Computed values

According to r²SCAN, an oxygen dopant on a nitrogen site (ON) (site 1 of 3) in ordered Sc$_{0.6}$In$_{0.4}$N (C2/m) (1 in every 15 substituted) has an energy of substitution of -2.06 eV.
At the PET-OMat-S (machine-learned potential) level, a gold dopant on a rhodium site (AuRh) in RhCuAl$_{4}$ (I422) (1 in every 4 substituted) shows an energy of substitution of 1.56 eV.